DFT results

(1 1 1) L12 UIn3 surface
functional: RPBE
hydrogen adsorption energy calculated with the RPBE functional: 0.00 eV
DFT-RPBE CO adsorption energy: -0.98 eV
RPBE adsorption energy of H relative to that of CO: 0.98 eV

Zr3Ni3CuSn3 (P3m1)
functional: r2SCAN meta-GGA
magnetization M: 0.00 μB/atom

ReGa4 (Im-3m), (110) surface
functional: r2SCAN meta-GGA
surface formation energy: 1.14 J/m²

WSe2:Ta ([Ta] = 10^20.55 cm⁻³, growth temperature 1100 °C, anion share 0.7)
functional: VASP (PBEsol with hybrid band edges)
remark: an upper limit
log10 of the compensating charge concentration in cm⁻³: 12

(1 0 1) CaPtSi surface (I41md, #109)
functional: r2SCAN meta-GGA
surface formation energy: 1.16 J/m²

ZrNb2B6 (P6/mmm, #191)
functional: r2SCAN meta-GGA
ΔE_f: -0.85 eV per atom

Sr3GaP3 (Cmce, #64)
functional: r2SCAN+rVV10
ρ_calc: 3.82 g/cm³
energy above the convex hull of competing phases: -47 meV per atom
cohesion energy: 3.98 eV per atom

RhTeI (P3m1, #156)
functional: vdW-DF-cx
interlayer sliding barrier: 1.36 meV/Å²
sliding energy barrier (higher value if there are two interlayer gaps): 3.37 meV/Å²